Computed values

We ran r²SCAN + SOC on NaTl2IrCl6 (Fm-3m, #225) and found that its Eg (r2SCAN+SOC) is 1.77 eV.